According to HSE, NbMn2CoO6 in P1 has a mass per unit volume of 5.375 g/cc, an average nearest-neighbor distance of 1.937 Å, a unit-cell edge length a of 5.078 Å, a cell length b of 5.175 Å, a unit cell dimension c of 5.506 Å and a mean bond length between the Co site and its 6 nearest neighbours of 2.174 Å.
At the r²SCAN level, BeZnPb2As4 in I-42m shows a mass per unit volume of 6.529 g/cc, an average nearest-neighbor distance of 2.418 Å, a unit-cell edge length a of 5.899 Å, a unit cell dimension c of 11.53 Å and a mean bond length between the Pb site and its 4 nearest neighbours of 2.705 Å.